Computed values

rhombohedral CdPb$_3$Se$_3$Te [R3m] | HISS | θ$_D$ from elastic constants 119.0 K
WGa2 [Cmcm] | PBEsol | θ$_D$ from elastic constants 402.6 K
Ca2SiO4 [Fddd] | PBE0+SOC | θ$_D$ from elastic constants 560.3 K
orthorhombic ordered Ta$_{1.5}$Nb$_{1.5}$Pt [Pmm2] | PBEsol | θ$_D$ from elastic constants 331.7 K
cubic SrLaAuIn [F$\bar{4}$3m] | PBEsol | θ$_D$ from elastic constants 163.0 K
rhombohedral SbAsN$_6$ [R3] | BLYP+D3(BJ)+SOC | θ$_D$ from elastic constants 444.0 K
rhombohedral ZrSn$_3$S$_8$ [R$\bar{3}$m] | PBEsol | θ$_D$ from elastic constants 278.9 K
TiZrCu2 [P4mm] | HSE06 | θ$_D$ from elastic constants 388.0 K
tetragonal ZnSiN$_2$ [I$\bar{4}$2d] | PBEsol | θ$_D$ from elastic constants 752.7 K
orthorhombic HfTaTi$_2$N$_4$ [Pmmm] | PBEsol | θ$_D$ from elastic constants 632.8 K
ScBi2O4Br [P4/mmm] | PBEsol | θ$_D$ from elastic constants 306.0 K
tetragonal BeCd$_2$S$_2$Se [I$\bar{4}$m2] | PBEsol | θ$_D$ from elastic constants 260.1 K
tetragonal ordered Mg$_{0.5}$Cd$_{0.5}$O [I$\bar{4}$2d] | PBEsol | θ$_D$ from elastic constants 342.8 K
triclinic BaBTe$_3$ [P1] | PBEsol | θ$_D$ from elastic constants 128.6 K | hole conductivity effective mass (directional harmonic mean) 1.201 mₑ
tetragonal TiPt$_4$ [I4/m] | HSE06 | θ$_D$ from elastic constants 286.0 K
rhombohedral RbBrCl$_2$ [R$\bar{3}$m] | HISS | θ$_D$ from elastic constants 128.5 K
tetragonal Li$_5$AgSb$_2$O$_8$ [P$\bar{4}$] | r2SCAN | θ$_D$ from elastic constants 286.2 K
trigonal MgZn$_5$S$_2$Te$_4$ [P3m1] | PBEsol | θ$_D$ from elastic constants 233.2 K
hexagonal YGaCO [P6$_3$mc] | PBEsol | θ$_D$ from elastic constants 562.5 K
HfTiO4 [Pmn21] | PBEsol | θ$_D$ from elastic constants 493.7 K
HgGeO3 [R-3c] | PBEsol | θ$_D$ from elastic constants 457.6 K
rhombohedral BeMg$_3$STe$_3$ [R3m] | PBEsol | θ$_D$ from elastic constants 235.3 K
orthorhombic InAl$_2$NAs$_2$ [Immm] | PBEsol | θ$_D$ from elastic constants 388.9 K
orthorhombic B$_6$N$_5$As [Pmm2] | SevenNet-0 (machine-learned potential) | θ$_D$ from elastic constants 1060 K